Within HSE06, Rh$_{2}$Al$_{2}$Si (P$\bar{3}$m1) is found to have a wavenumber of the lowest-lying optical phonon at the Brillouin zone centre (negative if imaginary) of 194.6 cm⁻¹.
Within PBEsol, ZrCrIr6 (P4/mmm) is found to have a wavenumber of the lowest-lying optical phonon at the Brillouin zone centre (negative if imaginary) of 83.20 cm⁻¹.
Within MACE-MPA-0 (machine-learned potential), Mg$_{2}$HfIn (P4/mmm) is found to have a wavenumber of the lowest-lying optical phonon at the Brillouin zone centre (negative if imaginary) of 107.8 cm⁻¹.
Within PBEsol, InAl$_{3}$N$_{4}$ (Pm) is found to have a wavenumber of the lowest-lying optical phonon at the Brillouin zone centre (negative if imaginary) of 130.6 cm⁻¹, a mean high-frequency relative permittivity of 5.262 and a static refractive index n(0) averaged over directions of 2.294.